First-principles data

crystal	symmetry	system	method	remark	result
additional O atom in a-W39Si23N38	-	average over simulation cells, without tunneling correction	RPBE + harmonic transition-state theory on rescaled r²SCAN geometries and vibrations	not checked against measurements; a most stable site has a host atom moved to another place, and a lower one may have been missed; a site's energy may be too low, if the glass itself settled; a cell of the glass isn't fully settled; the settled glass's own saddles weren't calculated, which makes the barrier unsure; a lower path may have been missed; for H in metallic glasses such barriers are mostly above the measured ones; a learned potential made the glass; may be off by several orders of magnitude	log10 of the diffusivity in m²/s (25 °C) -61.2; log10 of the diffusivity in m²/s (100 °C) -50.2; log10 of the diffusivity in m²/s (400 °C) -30.7
hexagonal MoP (molybdenum phosphide)	P-6m2	interstitial B (B_i) diffusion, parallel to [001], where diffusion is fastest	RPBE + harmonic transition-state theory on rescaled r²SCAN geometries and vibrations	not checked against measurements; most of the impurity would be trapped at vacancies, so a measured diffusivity would be lower	log10 of the diffusivity in m²/s (100 °C) -16.2; log10 of the diffusivity in m²/s (400 °C) -11.8; log10 of the diffusivity in m²/s (800 °C) -9.7; activation energy of diffusion (Arrhenius slope at 400 °C) 0.73 eV; log10 of the diffusion prefactor D0 in m²/s (400 °C) -6.3
an extra He atom in amorphous Ti37Al27C36	-	mean over cells, no tunneling	r²SCAN + harmonic transition-state theory	not checked against measurements; a site's energy may be too low, if the glass itself settled; a cell of the glass isn't fully settled; the settled glass's own saddles weren't calculated, which makes the barrier unsure; a most stable site has a host atom moved to another place, and a lower one may have been missed; for H in metallic glasses such barriers are mostly above the measured ones; a learned potential made the glass; may be off by several orders of magnitude	log10 of the diffusivity in m²/s (25 °C) -30.4; log10 of the diffusivity in m²/s (100 °C) -25.6; log10 of the diffusivity in m²/s (400 °C) -17.1
hexagonal NbB2 (niobium diboride)	P6/mmm	interstitial F (F_i) diffusion, transport along [001], the axis of lowest mobility	r²SCAN + harmonic transition-state theory	not checked against measurements; the real crystal is probably full of vacancies, unlike this ideal one; most of the impurity would be trapped at vacancies, so a measured diffusivity would be lower	log10 of the diffusivity in m²/s (100 °C) -18.8; log10 of the diffusivity in m²/s (400 °C) -12.9; log10 of the diffusivity in m²/s (800 °C) -10.2; activation energy of diffusion (Arrhenius slope at 400 °C) 0.97 eV; log10 of the diffusion prefactor D0 in m²/s (400 °C) -5.7
tetragonal AlN2Ti	I41/amd	interstitial P (P_i) diffusion, in its stable configuration P displaces N and occupies its site, in the direction of fastest diffusion, which lies in the (001) plane	r²SCAN + harmonic transition-state theory	not checked against measurements; the small cell strains the interstitial, raising its energy; the small cell strains the saddle, raising its energy; one saddle of the network is mostly a move of host atoms, with an assumed prefactor; most of the impurity would be trapped at vacancies, so a measured diffusivity would be lower	log10 of the diffusivity in m²/s (100 °C) -34.9; log10 of the diffusivity in m²/s (400 °C) -22.2; log10 of the diffusivity in m²/s (800 °C) -16.5; activation energy of diffusion (Arrhenius slope at 400 °C) 2.09 eV; log10 of the diffusion prefactor D0 in m²/s (400 °C) -6.6
cubic Pt (platinum)	Fm-3m	interstitial Ar (Ar_i) diffusion, in its equilibrium configuration Ar kicks out a host Pt atom and occupies its site	PBEsol + harmonic transition-state theory on rescaled r²SCAN geometries and vibrations	not checked against measurements; run without spin, though r2SCAN would give the crystal moments; the small cell strains the interstitial, raising its energy; the small cell strains the saddle, raising its energy; the barrier differs much at the rougher settings that chose the path; most of the impurity would be trapped at vacancies, so a measured diffusivity would be lower; reaching this path from the most stable site may cost more	log10 of the diffusivity in m²/s (100 °C) -13.7; log10 of the diffusivity in m²/s (400 °C) -10.8; log10 of the diffusivity in m²/s (800 °C) -9.5; activation energy of diffusion (Arrhenius slope at 400 °C) 0.46 eV; log10 of the diffusion prefactor D0 in m²/s (400 °C) -7.4
cubic Ni3Al (trinickel aluminide)	Pm-3m	interstitial P (P_i) diffusion, the diffusing phosphorus pushes a host nickel atom off its site and takes its place along the way	r²SCAN+rVV10 + harmonic transition-state theory on rescaled r²SCAN geometries and vibrations	not checked against measurements; run without spin, though r2SCAN would give the crystal moments; most of the impurity would be trapped at vacancies, so a measured diffusivity would be lower	log10 of the diffusivity in m²/s (100 °C) -28.9; log10 of the diffusivity in m²/s (400 °C) -18.5; log10 of the diffusivity in m²/s (800 °C) -13.7; activation energy of diffusion (Arrhenius slope at 400 °C) 1.74 eV; log10 of the diffusion prefactor D0 in m²/s (400 °C) -5.5
orthorhombic Ni2Si (dinickel silicide)	Pnma	interstitial Br (Br_i) diffusion, stable site: Br in place of Si, Si pushed out, slowest path, the [010] direction	r²SCAN+rVV10 + harmonic transition-state theory on rescaled r²SCAN geometries and vibrations	not checked against measurements; the whole cell distorts with the interstitial, so it may depend much on the cell's size; the small cell strains the interstitial, raising its energy; the small cell strains the saddle, raising its energy; the whole cell distorts at a saddle, so it may depend much on the cell's size; one saddle of the network is mostly a move of host atoms, with an assumed prefactor; an unconverged hop may be higher; a lower path may have been missed; most of the impurity would be trapped at vacancies, so a measured diffusivity would be lower	log10 of the diffusivity in m²/s (100 °C) -19.7; log10 of the diffusivity in m²/s (400 °C) -14.2; log10 of the diffusivity in m²/s (800 °C) -11.8; activation energy of diffusion (Arrhenius slope at 400 °C) 0.88 eV; log10 of the diffusion prefactor D0 in m²/s (400 °C) -7.6
cubic ZrN (zirconium nitride)	Fm-3m	interstitial Ar (Ar_i) diffusion, in its equilibrium configuration Ar kicks out a host N atom and occupies its site	PBEsol + harmonic transition-state theory on rescaled r²SCAN geometries and vibrations	not checked against measurements; the small cell strains the interstitial, raising its energy; the small cell strains the saddle, raising its energy; one saddle of the network is mostly a move of host atoms, with an assumed prefactor; most of the impurity would be trapped at vacancies, so a measured diffusivity would be lower	log10 of the diffusivity in m²/s (100 °C) -25.3; log10 of the diffusivity in m²/s (400 °C) -17.2; log10 of the diffusivity in m²/s (800 °C) -13.4; activation energy of diffusion (Arrhenius slope at 400 °C) 1.35 eV; log10 of the diffusion prefactor D0 in m²/s (400 °C) -7.1
additional Cl atom in a-Ti35Al15N50	-	average over simulation cells, without tunneling correction	RPBE + harmonic transition-state theory on rescaled r²SCAN geometries and vibrations	not checked against measurements; the glass itself settled at a site, which makes this unsure; the glass itself settled at a saddle, which makes this unsure; a cell of the glass isn't fully settled; the settled glass's own saddles weren't calculated, which makes the barrier unsure; a most stable site has a host atom moved to another place, and a lower one may have been missed; one hop may have a higher saddle; an unconverged hop may be higher; leaves out a cell with no converged saddle; for H in metallic glasses such barriers are mostly above the measured ones; a learned potential made the glass; may be off by several orders of magnitude	log10 of the diffusivity in m²/s (25 °C) -67.8; log10 of the diffusivity in m²/s (100 °C) -55.6; log10 of the diffusivity in m²/s (400 °C) -33.9
Al	Fm-3m	P migration by the interstitial mechanism	r²SCAN + harmonic transition-state theory	not checked against measurements; the barrier differs much at the rougher settings that chose the path; most of the impurity would be trapped at vacancies, so a measured diffusivity would be lower	log10 of the diffusivity in m²/s (100 °C) -10.7; log10 of the diffusivity in m²/s (400 °C) -9.4; log10 of the diffusivity in m²/s (800 °C) -8.8; activation energy of diffusion (Arrhenius slope at 400 °C) 0.22 eV; log10 of the diffusion prefactor D0 in m²/s (400 °C) -7.7
tetragonal N5Ta4	I4/m	interstitial C (C_i) diffusion, migration through the N site with C kicking out its occupant, in the [001] direction of maximum diffusivity	RPBE + harmonic transition-state theory on rescaled r²SCAN geometries and vibrations	not checked against measurements; most of the impurity would be trapped at vacancies, so a measured diffusivity would be lower	log10 of the diffusivity in m²/s (100 °C) -43.2; log10 of the diffusivity in m²/s (400 °C) -26.4; log10 of the diffusivity in m²/s (800 °C) -18.6; activation energy of diffusion (Arrhenius slope at 400 °C) 2.79 eV; log10 of the diffusion prefactor D0 in m²/s (400 °C) -5.5
tetragonal N3Ta4	I4/mmm	interstitial H (H_i) diffusion, [001] direction, where diffusion is slowest, tunnelling not included	PBEsol + harmonic transition-state theory on rescaled r²SCAN geometries and vibrations	not checked against measurements	log10 of the diffusivity in m²/s (100 °C) -54.2; log10 of the diffusivity in m²/s (400 °C) -32.5; log10 of the diffusivity in m²/s (800 °C) -22.5; activation energy of diffusion (Arrhenius slope at 400 °C) 3.60 eV; log10 of the diffusion prefactor D0 in m²/s (400 °C) -5.5
trigonal V2N (divanadium nitride)	P-31m	interstitial F (F_i) diffusion, transport along [001], the axis of lowest mobility	r²SCAN + harmonic transition-state theory	not checked against measurements; reaching this path from the most stable site may cost more	log10 of the diffusivity in m²/s (100 °C) -34.5; log10 of the diffusivity in m²/s (400 °C) -21.9; log10 of the diffusivity in m²/s (800 °C) -16.1; activation energy of diffusion (Arrhenius slope at 400 °C) 2.08 eV; log10 of the diffusion prefactor D0 in m²/s (400 °C) -6.3
additional F atom in a-Ti47N33O20	-	average over simulation cells, without tunneling correction	PBEsol + harmonic transition-state theory on rescaled r²SCAN geometries and vibrations	not checked against measurements; a site's energy may be too low, if the glass itself settled; a most stable site has a host atom moved to another place, and a lower one may have been missed; the glass itself settled at a site, which makes this unsure; the glass itself settled at a saddle, which makes this unsure; a cell of the glass isn't fully settled; the settled glass's own saddles weren't calculated, which makes the barrier unsure; for H in metallic glasses such barriers are mostly above the measured ones; a learned potential made the glass; may be off by several orders of magnitude	log10 of the diffusivity in m²/s (25 °C) -53.7; log10 of the diffusivity in m²/s (100 °C) -44.3; log10 of the diffusivity in m²/s (400 °C) -27.7